Compound	Space group	Case	Functional	Remark	CQ(¹⁴N) [MHz]	Spin density integrated over the atom's Voronoi cell [electrons]
wurtzite aluminium nitride	-	Ag-for-Al substitution, charge 0, spin 1, about C1 symmetry, nucleus: N with 3 Al at 1.87 to 1.89 Å and 1 Ag at 2.17 Å, with the most spin	r2SCAN on HSE06 geometries	-	3.85	0.441
c-boron nitride	-	pair made of a Be-for-B substitution and interstitial H, charge -1, spin 1/2, about C3v symmetry, nucleus: N with 4 B at 1.55 to 1.59 Å, 1.89 Å from the atom with the most spin, mean of 3 alike	r2SCAN on HSE06 geometries	this charge is never the stable one	0.11	0.039
wurtzite GaN	P63mc	In on Ga's site next to Li on Ga's site, charge 0, spin 1, about C1 symmetry, nucleus: N with 3 Ga at 1.94 to 1.95 Å and 1 Li at 2.24 Å, 3.55 Å from the atom with the most spin	r2SCAN on HSE06 geometries	-	3.07	0.640